Compound	Space group	Method	Calculated E_gap [eV]
monoclinic Rb3BiNp2Se6	C2/m	r2SCAN+rVV10	1.23
triclinic Mg2MnAsO6	P1	HSE06	2.81
Rb3NaNp2Te6	C2/m	HSE06	1.67
monoclinic B2S2O9	C2	GW (G0W0 from r2SCAN)	10.99